Calculated properties

Within HSE06, a Si atom (bonded to 4 O at 1.56 to 1.79 Å; 3.5 Å from the defect's centre; 2.9 Å into the amorphous SiO2 from the interface) at an O vacancy (charge +2; 3.4 Å into the amorphous SiO2 from the interface) in a stack of monoclinic HfO₂(001) slab supported on non-crystalline SiO₂ (remark: one small model of the interface; atoms move off their sites) is found to have a ground-state Si partial charge from intrinsic atomic orbitals of 1.82 e.
Within HSE06, a Si atom (bonded to 1 H at 1.69 Å and 4 Si at 2.34 to 2.49 Å; bonded to the added H; 7.8 Å into the Si from the other interface) at interstitial H (charge -1; 8.9 Å into the Si from the interface) in a stack of model 3 of the SiO₂/Si(001) interface (remark: one small model of the interface) is found to have a ground-state Si partial charge from intrinsic atomic orbitals of 0.08 e.
Within HSE06, a Si atom (bonded to 4 O at 1.59 to 1.68 Å; 2.5 Å from the defect's centre; 3.0 Å into the amorphous SiO2 from the interface at the C face (000-1) of 4H-SiC) at an O vacancy (charge +2; 5.4 Å into the amorphous SiO2 from the interface at the C face (000-1) of 4H-SiC) in a stack of nitrided SiO2 on the polar faces of 4H-SiC (remark: one small model of the interface; not converged with the cell's size) is found to have a ground-state Si partial charge from intrinsic atomic orbitals of 1.81 e.
A Si atom (bonded to 3 O at 1.61 to 1.66 Å and 1 Si at 2.35 Å; 1.3 Å from the defect's centre; 2.0 Å into the amorphous SiO2 from the interface) at an O vacancy (charge 0; 1.8 Å into the amorphous SiO2 from the interface) in a stack of amorphous SiO₂ on single-layer MoS₂ was studied in HSE06 on HSE06+D3(BJ) geometries (remark: one small model of the interface), where its ground-state Si partial charge from intrinsic atomic orbitals equals 1.38 e.